## Ag4InGa5 [Cm], in the unit cell of Pd4InGa5
PBEsol results
mean nearest-neighbour (NN) spacing: 2.574 Å
average of the 11 shortest interatomic distances from the Ag site: 2.812 Å

## UPtIn [P-62m]
LDA results
average DOS within approximately ±0.2 eV of the Fermi level: 2.200 states/eV per atom
spin polarization P close to the Fermi level: 80.98 %
maximum local spin moment: 1.837 μ_B

## La5As4Bi [I4/mmm], uniaxial [110] strain of -1%
r2SCAN results
avg. transverse strain εT: 0.133 %

## Pd4Te3SeCl8 [Cm]
LDA results
calculated direct band gap: 1.042 eV

## Te2Se [R3m]
M06-SX results
calculated direct band gap: 1.253 eV

## Ga6P2NSb3 [P3m1]
r2SCAN results
formation energy per atom: -0.10 eV/atom

## Nb8Ru [I4/mmm], uniaxial [100] strain of +1%
PET-MAD-S 1.6 (machine-learned potential) results
atomic volume: 17.7 Å3/atom

## Y2S2Se [R-3m]
rev-vdW-DF2 results
remark: without LO-TO splitting
maximum zone-center phonon frequency (no LO-TO splitting): 284 cm-1

## Sr2CuO2Cl2 [I4/mmm], +1% uniaxial strain along [110]
PBEsol+DMFT results
largest local d moment surviving at long times in the paramagnet: 0.819 μ_B
largest unscreened (instantaneous) d-shell local moment: 0.925 μ_B

## Au4Cu3In [I4/mmm], +2.4% uniaxial strain along [100]
PBEsol results
average DOS within approximately ±0.2 eV of the Fermi level: 0.332 states/eV per atom
uniaxial stress (+ tensile, − compressive): 0.572 GPa

## PtPdGe2 [Pmn21], -0.75% biaxial strain in the (001) plane
PET-OMat-S (machine-learned potential) results
atomic volume: 16.7 Å3/atom

## BaHfAs2O8 [P-3m1]
optPBE-vdW results
calculated energy gap: 3.55 eV

## MoNbCN [C2/m]
MS-PBEl results
remark: doubtful: it includes the strain energy of another functional's geometry
formation energy per atom: -0.35 eV/atom

## BaRhSi [P2_13], biaxially strained by -1% in the (110) plane
PBEsol results
average DOS within approximately ±0.4 eV of the Fermi level: 0.703 states/eV per atom
total energy per atom referenced to zero strain: 1.212 meV per atom
average in-plane stress (σxx + σyy)/2 (tensile > 0): -0.764 GPa

## Nb5Ir4Pd [P4/mmm], uniaxial [001] strain of -2%
r2SCAN results
average DOS within approximately ±0.2 eV of the Fermi level: 0.780 states/eV per atom
total energy per atom referenced to zero strain: 7.231 meV per atom
uniaxial stress (+ tensile, − compressive): -6.975 GPa

## AgPbSeF [P4/nmm], +2% biaxial strain in the (001) plane
HSE06 results
strain perpendicular to the (001) plane: -2.574 %

## Pb4CdS5 [I4]
PBEsol results
bulk elastic modulus: 57 GPa

## C6H6INO [P2_1]
rVV10 results
calculated direct band gap: 3.280 eV

## Y2NiGe6 [Amm2]
SevenNet-l3i5 (machine-learned potential) results
formation energy per atom: -0.53 eV/atom

## Nb7Co [Pm-3]
MACE-MPA-0 (machine-learned potential) results
longitudinal wave speed cL in a polycrystal: 5.126 km s⁻¹
aggregate shear-wave velocity VS: 2.197 km s⁻¹
Debye temperature from elastic constants: 284.5 K

## Fe2Pd9Cu [P4/mmm]
r2SCAN results
net magnetization: 0.81 μ_B/atom

## CoGaAl2 [Cmcm]
PBEsol+DMFT results
largest local d moment surviving at long times in the paramagnet: 0.156 μ_B
largest unscreened (instantaneous) d-shell local moment: 1.325 μ_B
quasiparticle mass renormalisation: 1.266

## GaAl2B2Sb5 [R3m], at 6 GPa
r2SCAN results
cell parameter a: 3.990 Å
cell length c: 99.79 Å
ρ: 5.460 g/cc
mean nearest-neighbour (NN) spacing: 2.402 Å
shortest bond length from B to its first coordination sphere: 2.239 Å
longest B bond length in the first coordination shell: 2.395 Å

## WAsS5 [C2/c], on the lattice of WPS5
r2SCAN results
mean nearest-neighbour (NN) spacing: 2.231 Å
average of the 4 shortest interatomic distances from the As site: 2.201 Å